DFT results

Compound & Case & Functional & Remark & Hf-O bond length (min) [Å] & Maximum Hf–O bond length [Å] & Hf-F bond length (min) [Å] & Maximum Hf–F bond length [Å] & r(Hf_surf–N_ads) [Å] \\
\hline
fluorinated monoclinic HfO2(-111), with 18.3 F per nm² & surface Hf atom (bonded to 3 O and 4 F, and to N of the adsorbate; 2.2 Å below the adsorbate-free surface's top heavy atom) beside intact adsorbed N2H4, coverage 0.76 per nm² & r²SCAN+rVV10 & the surface is metastable, as it has a lower form; a bond of the surface opens & 1.95 & 2.31 & 2.05 & 2.35 & 2.42 \\